r2SCAN+rVV10 with HSE06 band edges predicts that hexagonal Sr(10$\bar{1}$1)/cubic TiPtGe(100) (remark: this method failed a lab check: a barrier's change between two metals on one substrate) has an electron barrier of 0.987 eV and a hole barrier of 0.517 eV.

r2SCAN+rVV10 with HSE06 band edges predicts that 3C-Ag(100)/tetragonal LaOF(001) (remark: this method failed a lab check: a barrier's change between two metals on one substrate) has an electron barrier of 3.46 eV and a hole barrier of 2.94 eV.

r2SCAN+rVV10 with HSE06 band edges predicts that Cmcm SrSn(010) on I4/mmm Li2CN2(100), fit 2 (remark: this method failed a lab check: a barrier's change between two metals on one substrate) has an electron barrier of 1.49 eV and a hole barrier of 3.43 eV.

r2SCAN+rVV10 with HSE06 band edges gives orthorhombic PtSi(100)/tetragonal CuBSe$_{2}$(110) (remark: this method failed a lab check: a barrier's change between two metals on one substrate) an electron barrier of 1.70 eV and a hole barrier of 0.644 eV.